Calculated properties

crystal, symmetry, case, theory, N_unpaired (q = +2), N_unpaired (q = +1), N_unpaired (q = -1)
Aurivillius-phase Bi2W2O9, "Pbcn, no. 60", substitutional Nb impurity at the W site, r2SCAN with HSE06 band edges, 1, 0.00, 0.00